Computed values

Q: What does r2SCAN give for the point defect Bi_{Mn} in tau-MnAl (space group P4/mmm) (1/16 substitution)?
A: The cell parameter a is 2.738 Å, the unit cell dimension c is 3.784 Å, the average distance from the dopant site to its 12 nearest neighbors is 2.840 Å and the change in cell volume per atom is 5.829 %.